Calculated properties

| formula | space group | functional | remark | ΔE_f [eV per atom] | expt. |
|---|---|---|---|---|---|
| NaHSe (sodium hydroselenide) | R3m | optPBE-vdW | - | -0.6 | NaHSe (II, R-3m): formation enthalpy -27.8 kcal/mol |
| Sn5S2SeTe2 | C2/m | MACE-MPA-0 (machine-learned potential) | - | -0.4 | - |
| Ni3InC | Pm-3m | PBEsol | - | -0.1 | - |
| ordered Si0.5Ge2.5P4 | Cc | HSE06 | - | 0.1 | - |
| CrZrCN | R3m | rVV10 | not the ground state | -0.7 | - |
| SrSnHgO2I2 | Cm | PBEsol+D3(BJ) | doubtful: it includes the strain energy of another functional's geometry | -1.5 | - |
| ZnRhCuSi | F-43m | RPA@r2SCAN | - | -0.1 | - |
| SrLaAgSe3 | Cmcm | MACE-MPA-0 (machine-learned potential) | - | -1.6 | - |
| In3YSb2Te6 | Cm | PET-OMAD-S (machine-learned potential) | - | -0.4 | - |
| Mg2CdZnTe4 | Cm | HSE06 | - | -0.8 | - |
| Y3Tl3S3TeSe2 | Cm | rev-vdW-DF2 | - | -1.5 | - |
| ZrRh2Cu | P4/mmm | r2SCAN | - | -0.7 | - |